Zinc on the ruthenium site in B2 TiRu (1/16 substitution) was studied in optB88-vdW, where its N(E) within ~0.4 eV of E<sub>F</sub> equals 0.386 states/eV per atom.
A neutral Ca-on-Ag antisite in Ca2Ag [Pnma] (24-atom cell) was studied in optPBE-vdW, where its N(E) within ~0.4 eV of E<sub>F</sub> equals 0.915 states/eV per atom.